Simulation summary

Ga4ZnRh5 (space group P4/mmm)
functional: r2SCAN
real part of the dielectric function at 633 nm: 3.7
imaginary part of the relative permittivity at 633 nm: 16

Al3Ir2CoZr3 (space group P-62m)
functional: r2SCAN
mean atomic volume: 16.8 Å³/atom

Bi2Mo2O13Te2 (space group P-1)
functional: r2SCAN
electron effective mass at 4° from [1−11]: 4.3 mₑ
electron effective mass at 11° from [1−1−1]: 7.3 mₑ
electron effective mass at 13° from [110]: 11 mₑ

KHgS3C3N3 (space group P21/m)
functional: r2SCAN
formation energy from the elements: -0.03 eV/atom

MnZnCdTe3 (space group Imm2)
functional: r2SCAN+rVV10
⟨q_Bader⟩(Cd): 0.60 e
⟨q_Bader⟩(Zn): 0.61 e
⟨q_Bader⟩(Mn): 0.96 e
⟨q_Bader⟩(Te): -0.72 e

Tl4SnTe3 (space group I4/mcm)
functional: r2SCAN+rVV10
electron effective mass m*: 0.09 mₑ

Mn2GeSe4 (space group I-42m)
functional: r2SCAN+rVV10
conduction-band effective mass parallel to the ab plane: 1.0 mₑ
electron mass parallel to the c-axis: 0.84 mₑ

Tm6ReO12 (space group R-3)
functional: r2SCAN
mean local plus induced spin moment per Re atom: 1 μB

Mn(SeO4)2 (space group C2/m)
functional: r2SCAN+rVV10
number of 3d electrons per manganese atom in filled states: 4.8
barycentre of the filled part of the Mn 3d band referenced to the valence band edge E_v: -3.00 eV
number of 4p electrons per selenium atom in filled states: 1.5
barycentre of the filled part of the Se 4p band referenced to the valence band edge E_v: -5.23 eV
number of 2p electrons per oxygen atom in filled states: 4.7
barycentre of the filled part of the O 2p band referenced to the valence band edge E_v: -2.29 eV

CaAg2Al2 (space group I4/mmm)
functional: r2SCAN
imaginary dielectric function ε_2 (interband only) at 0.5 eV: 52
imaginary dielectric function ε_2 (interband only) at 0.75 eV: 27
imaginary dielectric function ε_2 (interband only) at 1 eV: 23
imaginary dielectric function ε_2 (interband only) at 1.25 eV: 24
imaginary dielectric function ε_2 (interband only) at 1.5 eV: 13
imaginary dielectric function ε_2 (interband only) at 2 eV: 14

TlMgBa (space group P4/nmm)
functional: r2SCAN
Mg–Tl nearest-neighbor distance: 3.03 Å
Ba–Tl nearest-neighbor distance: 3.67 Å

TiNbC (space group P3m1)
functional: r2SCAN
average interband dielectric loss factor ε″ over the 800–2500 nm band: 32

CaHPO4·2H2O (space group Cc)
functional: r2SCAN+rVV10 shifted to the HSE06 gap
direct optical absorption onset E_onset at 1 μm⁻¹: 7.98 eV
calculated optical absorption onset relative to E_g: 0.57 eV
direct optical absorption onset E_onset at 10 μm⁻¹: 9.04 eV
linear absorption coefficient (direct transitions, 589 nm): 0.00 per μm
maximum theoretical PV efficiency for a 0.5-micrometer-thick absorber (direct absorption only): 0.0 %

K2Rb4SbAs (space group P-6m2)
functional: r2SCAN+rVV10
As quadrupolar coupling constant C_Q (absolute value): 2.22 MHz
highest NQR transition frequency for As: 1.11 MHz

FeMn4Ti5 (space group P4/mmm)
functional: r2SCAN
Ti–Fe nearest-neighbor distance: 2.58 Å
Ti–Mn nearest-neighbor distance: 2.60 Å

Cr5Sr5O14 (space group R-3m)
functional: HSE06
calculated band gap in one spin channel: 4.00 eV